Calculated properties

At the N12 level, a (100) slab of tetragonal MgY$_{4}$In$_{3}$ (space group #139) (13.1 Å film) (remark: doubtful: it includes the strain energy of another functional's geometry) shows a surface energy of 1.12 J/m2.